At the LDA on r²SCAN+rVV10 geometries level, a T-phase (P42/nmc) HfO₂ (101) film with 6 layers of metal ions and vacuum on both sides (indices referred to a 3.6 × 3.6 × 5.2 Å cell, clean surfaces, 2 Dy substituting for Hf and 1 O vacancy per 45 Å² surface cell, dopants in the top cation layer) (remark: the same calculation in r2SCAN+rVV10 missed its lab check; the doped film is only metastable; the doped film is only metastable with the dopants in the middle) shows a segregation energy from the film's middle (negative if favorable) of -0.592 eV per Dy.